First-principles data

Compound; Space group; System; Functional; Formation energy [eV]
AlNb4N5; P6_3/mmc, #194; neutral Nb vacancy defect, Nb-rich conditions; DFT-r2SCAN; 3.63